Relaxed structures from a DFT study of these cases:
- the reaction OH(surface) + HBr(g) → Br(surface) + H2O(g) on hydroxylated α-Al2O3(0001), with 15.3 bridging OH per nm², after replacing 0.7 OH per nm² by Br
- the reaction OH(surface) + 1/2 Br2(g) → Br(surface) + 1/2 O2(g) + 1/2 H2(g) on hydroxylated α-Al2O3(0001), with 15.3 bridging OH per nm², after replacing 0.7 OH per nm² by Br
- the reaction OH(surface) + HBr(g) → Br(surface) + H2O(g) on hydroxylated α-Al2O3(0001), with 15.3 bridging OH per nm², after replacing 5.1 OH per nm² by Br
- the reaction OH(surface) + 1/2 Br2(g) → Br(surface) + 1/2 O2(g) + 1/2 H2(g) on hydroxylated α-Al2O3(0001), with 15.3 bridging OH per nm², after replacing 5.1 OH per nm² by Br
- the removal of one surface atom as AlBr3(g) on hydroxylated α-Al2O3(0001), with 15.3 bridging OH per nm², after replacing 5.1 OH per nm² by Br
- the reaction OH(surface) + HBr(g) → Br(surface) + H2O(g) on hydroxylated α-Al2O3(0001), with 15.3 bridging OH per nm², after replacing 10.2 OH per nm² by Br
- the reaction OH(surface) + 1/2 Br2(g) → Br(surface) + 1/2 O2(g) + 1/2 H2(g) on hydroxylated α-Al2O3(0001), with 15.3 bridging OH per nm², after replacing 10.2 OH per nm² by Br
- the removal of one surface atom as AlBr3(g) on hydroxylated α-Al2O3(0001), with 15.3 bridging OH per nm², after replacing 10.2 OH per nm² by Br

They can include metastable forms and reference structures, such as a clean host or a free molecule. Learned potentials proposed many of the starting structures, and made any amorphous part.

The surface at one coverage (Al49BrH20O83), relaxed in r2SCAN+rVV10 with the first 35 atoms held:
153
Lattice="12.5758 0 0 -6.2879 10.891 0 0 0 27" pbc="T T F"
Al 0.001 0 2
Al 8.085 1.556 2
Al 3.594 3.112 2
Al -0.897 4.668 2
Al 7.187 6.224 2
Al 2.696 7.78 2
Al -1.796 9.335 2
O 11.002 0.59 2.137
O 1.299 1.069 2.137
O 3.871 1.453 2.137
O 6.511 2.146 2.137
O 9.383 2.625 2.137
O -0.621 3.009 2.137
O 2.019 3.702 2.137
O 4.892 4.181 2.137
O 7.464 4.565 2.137
O -2.472 5.258 2.137
O 0.401 5.737 2.137
O 2.972 6.121 2.137
O 5.612 6.814 2.137
O -4.091 7.293 2.137
O -1.519 7.677 2.137
O 1.121 8.369 2.137
O 3.994 8.848 2.137
O 6.565 9.233 2.137
O -3.37 9.925 2.137
O -0.498 10.404 2.137
O 2.074 10.789 2.137
Al 5.391 1.038 3.002
Al 0.899 2.594 3.002
Al 8.984 4.149 3.002
Al 4.492 5.705 3.002
Al 0.001 7.261 3.002
Al -4.491 8.817 3.002
Al 3.594 10.373 3.002
Al 2.696 0.516 3.283
Al 10.777 2.073 3.282
Al 6.293 3.63 3.282
Al 1.797 5.187 3.277
Al -2.697 6.743 3.278
Al 5.391 8.298 3.282
Al 0.901 9.857 3.279
O 4.278 0.069 4.281
O 6.792 0.559 4.279
O 9.598 0.929 4.279
O -0.213 1.622 4.281
O 2.298 2.123 4.292
O 5.113 2.493 4.287
O 7.868 3.175 4.28
O 10.379 3.668 4.271
O 0.623 4.046 4.292
O 3.382 4.723 4.283
O 5.886 5.219 4.287
O 8.696 5.599 4.275
O -1.121 6.292 4.266
O 1.4 6.781 4.273
O 4.207 7.151 4.277
O 6.97 7.846 4.279
O -3.093 8.342 4.273
O -0.285 8.715 4.277
O 2.477 9.398 4.276
O 4.992 9.893 4.278
O -4.776 10.269 4.278
Al 3.609 3.107 5.144
Al -0.919 4.667 5.144
Al 2.697 7.782 5.147
Al 8.091 1.554 5.165
Al 7.191 6.223 5.155
Al -1.803 9.338 5.153
Al 6.288 10.889 5.154
Al 5.411 1.027 5.619
Al 0.892 2.587 5.615
Al 8.971 4.146 5.619
Al 4.508 5.7 5.613
Al -0.019 7.288 5.587
Al -4.495 8.816 5.613
Al 3.595 10.369 5.614
O 0.161 5.651 6.416
O 2.971 6.293 6.444
O 8.368 0.099 6.468
O 11.188 0.48 6.47
O 1.125 0.961 6.46
O 3.872 1.664 6.455
O 6.704 2.027 6.474
O 9.199 2.514 6.459
O -0.62 3.242 6.453
O 2.241 3.617 6.515
O 4.684 4.085 6.532
O 7.458 4.791 6.464
O -2.295 5.143 6.463
O 5.805 6.707 6.454
O 8.308 7.187 6.456
O -1.524 7.902 6.454
O 1.315 8.22 6.467
O 3.803 8.729 6.458
O 6.56 9.464 6.467
O -3.182 9.809 6.463
O -0.669 10.286 6.469
Al 1.682 5.215 7.227
Al 2.7 0.486 7.4
Al 10.782 2.093 7.4
Al 6.323 3.631 7.427
Al -2.688 6.742 7.39
Al 5.392 8.298 7.392
Al 0.929 9.823 7.4
Al -0.012 0.029 7.725
Al 8.093 1.552 7.747
Al 3.623 3.044 7.712
Al -0.935 4.681 7.741
Al 7.185 6.261 7.725
Al 2.711 7.726 7.728
Al -1.795 9.346 7.724
O 0.662 4.21 8.488
O 6.975 0.406 8.614
O 9.638 1.21 8.625
O -0.399 1.558 8.598
O 2.443 1.986 8.565
H 0.347 2.179 8.619
O 5.151 2.628 8.563
O 7.676 3.089 8.616
O -2.055 3.573 8.592
O 6.029 5.151 8.575
O 8.718 5.779 8.561
O -1.308 6.214 8.614
O 1.657 6.522 8.564
O 4.256 7.396 8.584
O 6.78 7.798 8.596
O -2.937 8.228 8.595
H 7.535 8.408 8.627
O -0.257 8.84 8.561
O 2.259 9.223 8.639
O 5.075 9.833 8.603
O -4.772 10.427 8.57
O -2.211 10.86 8.622
H 4.82 0.593 8.674
H 8.436 3.69 8.677
H -0.573 6.847 8.651
H 3.099 9.686 8.737
H 4.53 6.496 8.81
H 10.053 0.375 8.861
H 0.908 4.389 9.401
H 2.034 6.209 9.402
H 5.352 9.452 9.443
H 7.328 0.18 9.477
H 2.688 1.842 9.482
H 5.221 2.892 9.483
H -1.831 3.211 9.452
H 6.182 4.958 9.503
H 8.885 5.973 9.483
H -2.599 7.962 9.453
H -0.074 9.069 9.473
H -4.599 10.643 9.486
Br 3.325 4.473 10.173

The surface at one coverage (Al49BrH20O83), relaxed in r2SCAN+rVV10 with the first 35 atoms held:
153
Lattice="12.5758 0 0 -6.2879 10.891 0 0 0 27" pbc="T T F"
Al 0.001 0 2
Al 8.085 1.556 2
Al 3.594 3.112 2
Al -0.897 4.668 2
Al 7.187 6.224 2
Al 2.696 7.78 2
Al -1.796 9.335 2
O 11.002 0.59 2.137
O 1.299 1.069 2.137
O 3.871 1.453 2.137
O 6.511 2.146 2.137
O 9.383 2.625 2.137
O -0.621 3.009 2.137
O 2.019 3.702 2.137
O 4.892 4.181 2.137
O 7.464 4.565 2.137
O -2.472 5.258 2.137
O 0.401 5.737 2.137
O 2.972 6.121 2.137
O 5.612 6.814 2.137
O -4.091 7.293 2.137
O -1.519 7.677 2.137
O 1.121 8.369 2.137
O 3.994 8.848 2.137
O 6.565 9.233 2.137
O -3.37 9.925 2.137
O -0.498 10.404 2.137
O 2.074 10.789 2.137
Al 5.391 1.038 3.002
Al 0.899 2.594 3.002
Al 8.984 4.149 3.002
Al 4.492 5.705 3.002
Al 0.001 7.261 3.002
Al -4.491 8.817 3.002
Al 3.594 10.373 3.002
Al 2.693 0.52 3.277
Al 10.78 2.076 3.283
Al 6.291 3.632 3.279
Al 1.796 5.184 3.283
Al -2.695 6.739 3.282
Al 5.394 8.298 3.281
Al 0.899 9.856 3.278
O 4.267 0.068 4.266
O 6.789 0.559 4.275
O 9.597 0.927 4.276
O -0.214 1.62 4.276
O 2.298 2.118 4.273
O 5.104 2.492 4.277
O 7.866 3.176 4.277
O 10.383 3.67 4.277
O 0.616 4.047 4.277
O 3.379 4.737 4.281
O 5.891 5.228 4.279
O 8.701 5.599 4.277
O -1.11 6.289 4.282
O 1.399 6.792 4.294
O 4.213 7.162 4.287
O 6.97 7.841 4.281
O -3.095 8.334 4.273
O -0.277 8.713 4.293
O 2.482 9.392 4.282
O 4.988 9.885 4.287
O -4.777 10.264 4.276
Al 2.708 7.779 5.143
Al -1.816 9.335 5.141
Al 0.004 -0.001 5.154
Al 8.089 1.559 5.154
Al 3.586 3.115 5.153
Al -0.896 4.662 5.16
Al 7.193 6.218 5.158
Al 5.374 1.067 5.588
Al 0.896 2.59 5.613
Al 8.985 4.142 5.618
Al 4.505 5.697 5.617
Al -0.007 7.252 5.619
Al -4.504 8.81 5.617
Al 3.607 10.374 5.615
O 8.363 0.077 6.448
O -0.739 10.318 6.416
O 11.2 0.48 6.454
O 1.128 0.958 6.454
O 3.868 1.677 6.456
O 6.705 2.004 6.469
O 9.198 2.504 6.454
O -0.618 3.234 6.46
O 2.208 3.584 6.465
O 4.717 4.066 6.466
O 7.464 4.783 6.461
O -2.284 5.143 6.466
O 0.22 5.631 6.47
O 2.968 6.333 6.455
O 5.796 6.704 6.474
O 8.301 7.182 6.467
O -1.521 7.901 6.461
O 1.337 8.293 6.518
O 3.779 8.755 6.53
O 6.56 9.452 6.468
O -3.194 9.802 6.467
Al 0.787 9.903 7.231
Al 2.705 0.515 7.388
Al 10.793 2.071 7.407
Al 6.314 3.607 7.393
Al 1.795 5.153 7.403
Al -2.694 6.73 7.394
Al 5.407 8.307 7.429
Al 0.007 0.028 7.722
Al 8.117 1.544 7.745
Al 3.592 3.123 7.725
Al -0.923 4.674 7.742
Al 7.163 6.238 7.733
Al 2.711 7.71 7.706
Al -1.834 9.339 7.731
O -0.236 8.893 8.494
O 7.052 0.328 8.569
O 9.651 1.16 8.591
O -0.384 1.55 8.603
O 2.458 1.996 8.6
H 0.363 2.169 8.633
O 5.133 2.621 8.562
O 7.668 3.066 8.614
O 10.509 3.555 8.583
O 0.625 4.203 8.569
O 3.177 4.638 8.623
O 6.045 5.09 8.606
O 8.707 5.765 8.567
O -1.316 6.208 8.624
O 1.536 6.658 8.569
H -0.56 6.819 8.63
O 4.235 7.31 8.566
O 6.767 7.763 8.632
O -2.933 8.212 8.624
O 5.126 9.82 8.573
O -4.748 10.427 8.561
O -2.206 10.87 8.615
H 4.823 0.607 8.651
H 8.434 3.662 8.67
H 3.926 5.254 8.673
H 7.512 8.383 8.676
H 9.909 0.25 8.79
H 7.434 0.011 9.404
H -1.842 3.193 9.443
H 0.014 9.083 9.404
H 2.811 1.726 9.45
H 5.316 2.85 9.473
H 0.803 4.401 9.488
H 6.412 4.827 9.453
H 8.877 5.99 9.481
H 1.788 6.516 9.485
H 4.298 7.574 9.487
H -2.55 7.928 9.457
H 5.261 9.636 9.504
H -4.596 10.656 9.477
Br 2.41 9.151 10.2

The surface at one coverage (Al49Br7H14O77), relaxed in r2SCAN+rVV10 with the first 35 atoms held:
147
Lattice="12.5758 0 0 -6.2879 10.891 0 0 0 27" pbc="T T F"
Al 0.001 0 2
Al 8.085 1.556 2
Al 3.594 3.112 2
Al -0.897 4.668 2
Al 7.187 6.224 2
Al 2.696 7.78 2
Al -1.796 9.335 2
O 11.002 0.59 2.137
O 1.299 1.069 2.137
O 3.871 1.453 2.137
O 6.511 2.146 2.137
O 9.383 2.625 2.137
O -0.621 3.009 2.137
O 2.019 3.702 2.137
O 4.892 4.181 2.137
O 7.464 4.565 2.137
O -2.472 5.258 2.137
O 0.401 5.737 2.137
O 2.972 6.121 2.137
O 5.612 6.814 2.137
O -4.091 7.293 2.137
O -1.519 7.677 2.137
O 1.121 8.369 2.137
O 3.994 8.848 2.137
O 6.565 9.233 2.137
O -3.37 9.925 2.137
O -0.498 10.404 2.137
O 2.074 10.789 2.137
Al 5.391 1.038 3.002
Al 0.899 2.594 3.002
Al 8.984 4.149 3.002
Al 4.492 5.705 3.002
Al 0.001 7.261 3.002
Al -4.491 8.817 3.002
Al 3.594 10.373 3.002
Al 1.801 5.188 3.107
Al 2.696 0.519 3.297
Al 10.774 2.066 3.289
Al 6.29 3.618 3.28
Al -2.697 6.751 3.277
Al 5.383 8.306 3.292
Al 0.915 9.851 3.301
O 4.283 0.039 4.239
O -1.132 6.286 4.242
O -0.294 8.685 4.248
O 6.799 0.551 4.268
O 9.614 0.95 4.277
O -0.208 1.661 4.285
O 2.285 2.136 4.288
O 5.119 2.492 4.274
O 7.86 3.174 4.314
O 10.374 3.664 4.281
O 0.661 4.139 4.345
O 3.247 4.706 4.319
O 5.889 5.225 4.26
O 8.687 5.595 4.284
O 1.429 6.66 4.333
O 4.224 7.153 4.266
O 6.971 7.859 4.273
O -3.105 8.334 4.274
O 2.502 9.391 4.275
O 5.03 9.929 4.265
O -4.769 10.277 4.286
Al 7.191 6.264 5.111
Al 0.024 0.008 5.2
Al 8.108 1.52 5.163
Al -0.988 4.699 5.183
Al -1.824 9.329 5.16
Al 3.633 3.022 5.303
Al 2.756 7.86 5.412
Al 5.367 0.955 5.592
Al 0.851 2.525 5.638
Al 8.989 4.134 5.647
Al 1.8 5.258 5.641
Al 4.538 5.756 5.609
Al -0.058 7.341 5.625
Al -4.458 8.858 5.642
Al 3.663 10.398 5.634
O 8.396 0.08 6.43
O 3.916 1.613 6.393
O 4.707 4.125 6.38
O 0.194 5.663 6.374
O 3.018 6.285 6.357
O -1.572 7.889 6.441
O 1.259 8.265 6.384
O -0.671 10.247 6.403
O 11.231 0.529 6.48
O 1.146 0.969 6.48
O 6.702 1.927 6.47
O 9.142 2.53 6.539
O -0.606 3.274 6.478
O 2.126 3.654 6.46
O 7.422 4.782 6.491
O -2.303 5.164 6.459
O 5.827 6.704 6.458
O 8.291 7.202 6.482
O 3.892 8.812 6.451
O 6.611 9.446 6.5
O -3.156 9.832 6.471
Al 6.205 3.541 6.968
Al 5.36 8.355 7.316
Al 0.881 9.748 7.266
Al -2.667 6.743 7.442
Al 2.801 0.639 7.455
Al 10.8 2.135 7.504
Al 7.247 6.272 7.67
Al -1.777 9.357 7.747
Al 0.047 0.007 7.811
Al 8.084 1.382 7.767
Al -0.704 4.72 7.764
Al 2.395 3.812 8.257
O 4.201 0.036 8.518
O -1.202 6.278 8.53
O -0.206 8.855 8.529
O 7.238 0.093 8.627
O 9.623 1.251 8.621
O -0.383 1.547 8.583
O 2.556 2.114 8.645
O -1.938 3.68 8.62
O 8.689 5.862 8.614
H -0.124 7.895 8.635
O -2.957 8.256 8.604
O 5.263 9.663 8.618
O -4.673 10.601 8.637
O 0.782 4.361 8.748
O 6.263 7.355 8.661
H -4.353 9.709 8.823
H 8.954 4.963 8.852
H 4.417 9.872 9.033
Br 6.826 3.234 9.206
Br 3.833 5.106 9.437
H 4.285 0.14 9.474
H -0.348 1.772 9.529
H 2.218 1.808 9.495
H -1.377 6.243 9.494
H 6.391 7.712 9.542
H -2.766 8.038 9.524
H 9.628 1.241 9.597
H -1.737 3.466 9.55
H 0.562 4.108 9.687
Br 2.456 8.485 10.117
Al 1.02 10.321 10.265
Br -0.24 3.06 11.399
Br -0.967 10.115 11.443
Br 8.535 0.965 11.555
H -1.118 4.853 11.64
Br -1.704 6.251 11.722

The surface at one coverage (Al49Br7H14O77), relaxed in r2SCAN+rVV10 with the first 35 atoms held:
147
Lattice="12.5758 0 0 -6.2879 10.891 0 0 0 27" pbc="T T F"
Al 0.001 0 2
Al 8.085 1.556 2
Al 3.594 3.112 2
Al -0.897 4.668 2
Al 7.187 6.224 2
Al 2.696 7.78 2
Al -1.796 9.335 2
O 11.002 0.59 2.137
O 1.299 1.069 2.137
O 3.871 1.453 2.137
O 6.511 2.146 2.137
O 9.383 2.625 2.137
O -0.621 3.009 2.137
O 2.019 3.702 2.137
O 4.892 4.181 2.137
O 7.464 4.565 2.137
O -2.472 5.258 2.137
O 0.401 5.737 2.137
O 2.972 6.121 2.137
O 5.612 6.814 2.137
O -4.091 7.293 2.137
O -1.519 7.677 2.137
O 1.121 8.369 2.137
O 3.994 8.848 2.137
O 6.565 9.233 2.137
O -3.37 9.925 2.137
O -0.498 10.404 2.137
O 2.074 10.789 2.137
Al 5.391 1.038 3.002
Al 0.899 2.594 3.002
Al 8.984 4.149 3.002
Al 4.492 5.705 3.002
Al 0.001 7.261 3.002
Al -4.491 8.817 3.002
Al 3.594 10.373 3.002
Al 2.703 0.508 3.277
Al 10.776 2.076 3.279
Al 6.289 3.627 3.27
Al 1.8 5.193 3.28
Al -2.695 6.759 3.287
Al 5.379 8.3 3.282
Al 0.9 9.846 3.291
O -1.11 6.258 4.25
O 4.275 0.064 4.265
O 6.815 0.583 4.252
O 9.597 0.94 4.282
O -0.223 1.641 4.29
O 2.288 2.098 4.275
O 5.12 2.494 4.258
O 7.872 3.204 4.298
O 10.383 3.678 4.282
O 0.626 4.045 4.283
O 3.376 4.702 4.265
O 5.89 5.205 4.286
O 8.683 5.619 4.328
O 1.409 6.797 4.303
O 4.216 7.134 4.274
O 6.958 7.836 4.323
O -3.119 8.328 4.304
O -0.267 8.719 4.288
O 2.466 9.391 4.293
O 4.996 9.904 4.254
O -4.813 10.273 4.263
Al 12.54 0.007 5.144
Al 3.601 3.087 5.125
Al -0.883 4.653 5.15
Al 8.099 1.564 5.158
Al 7.136 6.206 5.166
Al 2.758 7.767 5.255
Al -1.799 9.374 5.322
Al -0.01 7.256 5.528
Al 5.436 1.053 5.558
Al 0.876 2.585 5.596
Al 8.97 4.154 5.622
Al 4.455 5.665 5.607
Al -4.519 8.839 5.603
Al 3.563 10.385 5.619
O -1.467 7.888 6.339
O 3.896 1.652 6.378
O 6.74 2.036 6.441
O 2.956 6.275 6.428
O 3.792 8.777 6.38
O -3.263 9.809 6.423
O -0.704 10.402 6.421
O 8.348 0.098 6.492
O 11.19 0.515 6.454
O 1.092 0.934 6.467
O 9.228 2.545 6.465
O -0.583 3.29 6.493
O 2.204 3.498 6.465
O 4.722 4.035 6.452
O -2.294 5.171 6.457
O 0.234 5.672 6.459
O 5.74 6.69 6.466
O 6.536 9.465 6.486
O 7.462 4.842 6.571
O 8.272 7.236 6.642
O 1.238 8.294 6.567
Al 2.721 0.484 7.089
Al -2.607 6.842 7.07
Al 5.248 8.38 7.244
Al 1.905 5.109 7.274
H 1.659 7.813 7.303
Al 10.833 2.148 7.431
Al 6.3 3.562 7.371
Al 0.676 9.954 7.36
Al 8.161 1.568 7.738
Al 3.619 3.012 7.721
Al 6.218 10.884 7.75
Al -0.888 4.847 7.762
Al 7.048 6.3 7.786
O 2.654 1.678 8.512
O -1.46 6.496 8.459
O 4.928 9.832 8.508
O 7.094 0.4 8.624
O 9.692 1.256 8.614
O -0.347 1.551 8.603
O 5.161 2.673 8.552
O 7.659 3.098 8.59
O -1.958 3.67 8.601
O 3.142 4.514 8.553
O 0.679 4.775 8.631
O 6.208 7.652 8.611
H -0.371 8.048 8.568
H 0.47 2.056 8.687
O 5.884 5.085 8.71
H 9.97 0.343 8.784
H 8.413 3.676 8.774
O 0.077 8.883 8.819
H 5.429 1.853 8.985
H 6.737 8.246 9.171
Br -4.613 10.016 9.317
H 2.878 1.367 9.398
H 6.419 4.728 9.448
H -1.731 6.492 9.39
H 5.005 9.548 9.424
H 7.418 0.259 9.535
H -1.861 3.385 9.513
H 0.974 4.567 9.518
Al 4.236 5.354 9.573
Br 3.178 7.407 9.638
Br 8.506 6.058 9.731
Al -0.119 9.239 10.586
Br 4.647 0.042 10.956
Br 1.851 10.13 11.412
Br 4.684 4.555 11.64
Br -0.717 7.256 11.566

The surface at one coverage (Al49Br14H7O70), relaxed in r2SCAN+rVV10 with the first 35 atoms held:
140
Lattice="12.5758 0 0 -6.2879 10.891 0 0 0 27" pbc="T T F"
Al 0.001 0 2
Al 8.085 1.556 2
Al 3.594 3.112 2
Al -0.897 4.668 2
Al 7.187 6.224 2
Al 2.696 7.78 2
Al -1.796 9.335 2
O 11.002 0.59 2.137
O 1.299 1.069 2.137
O 3.871 1.453 2.137
O 6.511 2.146 2.137
O 9.383 2.625 2.137
O -0.621 3.009 2.137
O 2.019 3.702 2.137
O 4.892 4.181 2.137
O 7.464 4.565 2.137
O -2.472 5.258 2.137
O 0.401 5.737 2.137
O 2.972 6.121 2.137
O 5.612 6.814 2.137
O -4.091 7.293 2.137
O -1.519 7.677 2.137
O 1.121 8.369 2.137
O 3.994 8.848 2.137
O 6.565 9.233 2.137
O -3.37 9.925 2.137
O -0.498 10.404 2.137
O 2.074 10.789 2.137
Al 5.391 1.038 3.002
Al 0.899 2.594 3.002
Al 8.984 4.149 3.002
Al 4.492 5.705 3.002
Al 0.001 7.261 3.002
Al -4.491 8.817 3.002
Al 3.594 10.373 3.002
Al 1.798 5.177 3.159
Al 2.71 0.52 3.286
Al 10.77 2.072 3.287
Al 6.291 3.605 3.292
Al -2.68 6.754 3.273
Al 5.379 8.299 3.278
Al 0.891 9.857 3.291
O 4.278 0.041 4.244
O 6.824 0.575 4.227
O -1.104 6.258 4.241
O -4.807 10.276 4.236
O 9.625 0.939 4.285
O -0.222 1.661 4.299
O 2.292 2.096 4.286
O 5.101 2.501 4.272
O 7.87 3.197 4.312
O 10.379 3.651 4.288
O 0.631 4.118 4.301
O 5.926 5.26 4.293
O 8.728 5.585 4.272
O 4.228 7.162 4.28
O 6.944 7.836 4.287
O -3.108 8.32 4.257
O -0.275 8.665 4.254
O 2.481 9.392 4.259
O 5.01 9.908 4.277
O 3.3 4.757 4.364
O 1.478 6.641 4.415
Al -0.002 0.037 5.123
Al 7.283 6.224 5.101
Al 8.111 1.547 5.172
Al -0.964 4.664 5.183
Al 2.698 7.878 5.298
Al -1.814 9.322 5.325
Al 3.627 3.048 5.391
Al 5.406 0.992 5.546
Al -4.453 8.798 5.529
Al 4.613 5.708 5.598
Al -0.083 7.303 5.634
Al 3.638 10.395 5.646
Al 0.877 2.559 5.654
Al 8.992 4.104 5.675
Al 1.867 5.226 5.826
O -0.674 10.314 6.342
O 8.375 0.099 6.399
O 6.697 1.976 6.405
O 2.148 3.587 6.359
O 4.788 4.115 6.411
O 0.215 5.623 6.423
O 8.213 7.196 6.408
O -1.576 7.833 6.406
O 1.218 8.251 6.422
H 5.89 8.83 6.404
O 6.623 9.479 6.412
O -3.27 9.781 6.367
O 11.23 0.45 6.525
O 1.125 0.918 6.479
O 3.97 1.6 6.453
O 9.162 2.505 6.524
O -0.602 3.241 6.527
O -2.311 5.148 6.467
O 3.121 6.351 6.455
O 3.807 8.805 6.454
O 7.449 4.845 6.554
O 5.634 6.783 6.737
Al 2.809 0.47 7.019
Al 0.828 9.831 7.063
Al 6.259 3.571 7.173
Al -2.637 6.761 7.307
Al 10.736 2.078 7.555
Al 4.084 7.52 7.641
Al 7.133 6.351 7.727
Al 7.951 1.389 7.804
Al -0.761 4.699 7.796
Al -6.255 10.841 7.768
O -1.346 6.224 8.541
O 0.825 10.825 8.542
O 9.497 1.239 8.642
O -0.492 1.368 8.636
O 7.149 2.847 8.558
O -1.876 3.587 8.612
O 8.648 6.636 8.631
H -0.824 6.88 9.03
Br 2.275 0.065 9.227
Br 1.261 4.162 9.224
Br 5.64 8.983 9.187
Br 5.751 5.354 9.377
Br 2.587 7.478 9.38
H 9.618 0.737 9.461
H 7.076 3.062 9.497
H 10.226 3.659 9.455
H -0.342 1.609 9.563
H -3.78 6.55 9.591
Al 0.337 10.681 10.236
Br -1.006 8.812 10.293
Br 5.337 1.58 10.891
Br 8.937 3.472 11.366
Br 2.266 10.586 11.48
Al 0.837 3.892 11.564
Br -0.209 1.899 11.882
Br -3.984 7.157 11.874
Br -0.605 5.718 12.117
Br 2.811 4.243 12.553
Al -2.991 5.253 12.661
Br 9.526 4.892 14.864

The surface at one coverage (Al49Br14H7O70), relaxed in r2SCAN+rVV10 with the first 35 atoms held:
140
Lattice="12.5758 0 0 -6.2879 10.891 0 0 0 27" pbc="T T F"
Al 0.001 0 2
Al 8.085 1.556 2
Al 3.594 3.112 2
Al -0.897 4.668 2
Al 7.187 6.224 2
Al 2.696 7.78 2
Al -1.796 9.335 2
O 11.002 0.59 2.137
O 1.299 1.069 2.137
O 3.871 1.453 2.137
O 6.511 2.146 2.137
O 9.383 2.625 2.137
O -0.621 3.009 2.137
O 2.019 3.702 2.137
O 4.892 4.181 2.137
O 7.464 4.565 2.137
O -2.472 5.258 2.137
O 0.401 5.737 2.137
O 2.972 6.121 2.137
O 5.612 6.814 2.137
O -4.091 7.293 2.137
O -1.519 7.677 2.137
O 1.121 8.369 2.137
O 3.994 8.848 2.137
O 6.565 9.233 2.137
O -3.37 9.925 2.137
O -0.498 10.404 2.137
O 2.074 10.789 2.137
Al 5.391 1.038 3.002
Al 0.899 2.594 3.002
Al 8.984 4.149 3.002
Al 4.492 5.705 3.002
Al 0.001 7.261 3.002
Al -4.491 8.817 3.002
Al 3.594 10.373 3.002
Al 2.683 0.516 3.264
Al 10.79 2.078 3.278
Al 6.287 3.631 3.274
Al 1.793 5.179 3.287
Al -2.691 6.739 3.289
Al 5.395 8.309 3.263
Al 0.901 9.853 3.29
O 9.561 0.943 4.241
O -0.216 1.613 4.239
O 2.329 2.126 4.23
O 6.975 7.805 4.234
O 4.981 9.884 4.243
O -4.772 10.257 4.239
O 4.263 0.091 4.283
O 6.794 0.573 4.276
O 5.125 2.497 4.303
O 7.85 3.185 4.303
O 10.376 3.653 4.306
O 0.62 4.063 4.299
O 3.385 4.718 4.268
O 5.882 5.203 4.299
O 8.677 5.599 4.264
O -1.114 6.289 4.337
O 1.421 6.826 4.308
O 4.241 7.152 4.285
O -3.056 8.316 4.315
O 2.441 9.38 4.316
O -0.3 8.705 4.371
Al 8.08 1.568 5.15
Al 3.599 3.106 5.141
Al 7.174 6.204 5.132
Al 2.791 7.755 5.249
Al -1.832 9.422 5.262
Al 6.283 10.884 5.275
Al -0.89 4.639 5.371
Al 0.893 2.567 5.534
Al -4.503 8.819 5.54
Al 3.592 10.375 5.541
Al 5.403 1.091 5.617
Al 8.946 4.134 5.602
Al 4.498 5.662 5.62
Al 0.011 7.206 5.555
O 11.129 0.449 6.342
O 1.125 1 6.326
O 6.6 9.401 6.332
O 8.401 0.151 6.435
O 2.208 3.52 6.419
O -2.357 5.09 6.418
O 3.001 6.305 6.405
O 8.238 7.202 6.426
O 3.756 8.814 6.435
O -3.24 9.747 6.435
O -0.71 10.365 6.414
O 3.858 1.667 6.472
O 6.714 2.014 6.544
O 9.201 2.503 6.49
O -0.528 3.176 6.455
O 4.663 4.072 6.527
O 7.462 4.811 6.519
O 0.289 5.704 6.493
O 5.782 6.722 6.474
O -1.501 7.77 6.663
O 1.143 8.314 6.673
Al 2.619 0.444 6.958
Al 10.881 2.029 6.969
Al 5.348 8.412 6.962
Al 1.847 5.164 7.069
Al -2.794 6.582 7.114
Al 0.812 10.045 7.146
H 1.531 7.83 7.443
Al 6.275 3.635 7.525
H -1.27 8.309 7.458
Al 7.158 6.318 7.746
Al 8.149 1.511 7.794
Al 3.485 3.111 7.77
O 4.989 2.864 8.631
O 7.622 2.952 8.647
O 2.569 4.49 8.627
O 6.238 5.136 8.637
O 8.804 6.425 8.598
O 7.367 0.065 8.655
Br 2.405 1.17 9.176
Br 10.33 1.431 9.195
Br 6.083 8.225 9.185
Br -0.997 5.003 9.4
H 8.984 5.938 9.414
H 5.168 2.419 9.479
H 7.851 3.297 9.515
H 5.77 5.189 9.485
Br 2.252 7.465 9.487
Br -1.149 9.032 9.613
Al 2.699 5.307 10.166
Al 0.493 10.612 10.293
Br 5.79 1.51 11.331
Br 4.629 5.117 11.372
Br 8.467 4.79 11.508
O 1.495 5.001 11.495
Al -1.832 5.036 11.556
H 0.919 5.785 11.631
Br 2.039 9.953 11.821
Br 2.515 2.006 12.697
Br -0.956 3.13 12.697
Br -1.029 6.852 12.653
Al 1.375 3.91 12.954
Br 1.615 5.09 14.836
